First-principles data

## diamond cubic Si (space group Fd-3m), Ni on Si's site, charge -2, spin 1, about C3v symmetry, nucleus: Si with 4 Si at 2.35 to 2.36 Å, 6.02 Å from the atom with the most spin, mean of 3 alike
DD-PBE0 on HSE06 geometries results
net unpaired spin inside the atomic Voronoi polyhedron: 0.011 electrons

## quartz (SiO<sub>2</sub>) (space group #154), As–C defect pair (As<sub>Si</sub>–C<sub>O</sub>), charge 0, spin 1/2, about C1 symmetry, nucleus: C with 1 O at 1.35 Å, 1 Si at 1.85 Å and 1 As at 1.89 Å, part of the defect and with the most spin
r2SCAN on HSE06 geometries results
net unpaired spin inside the atomic Voronoi polyhedron: 0.721 electrons

## baddeleyite-type HfO<sub>2</sub>, Hf-site La, charge +2, spin 3/2, about C1 symmetry, nucleus: La with 7 O at 2.34 to 2.42 Å, part of the defect, 4.31 Å from the atom with the most spin
DD-PBE0 on HSE06 geometries results
remark: a lower, rearranged state exists
net unpaired spin inside the atomic Voronoi polyhedron: 0.040 electrons

## 4H-SiC (space group P63mc), O on C's site next to a vacancy of C, 4H polytype, charge +1, spin 1/2, on the hexagonal site of C and the quasi-cubic site of C, about Cs symmetry, nucleus: Si with 2 C at 2.02 to 2.03 Å and 3 Si at 2.35 to 2.63 Å, 2.62 Å from the atom with the most spin
HSE06 results
net unpaired spin inside the atomic Voronoi polyhedron: 0.102 electrons
atomic s spin population ρ<sub>s</sub> (PAW sphere): -0.010 electrons
d contribution to the site's PAW-sphere spin magnetisation: 0.030 electrons

## β-Si<sub>3</sub>N<sub>4</sub>, interstitial Si, charge +3, spin 1/2, about Cs symmetry, nucleus: Si with 3 N at 1.74 to 1.93 Å and 1 Si at 2.46 Å, part of the defect and with the most spin
PBEsol on HSE06 geometries results
net unpaired spin inside the atomic Voronoi polyhedron: 0.528 electrons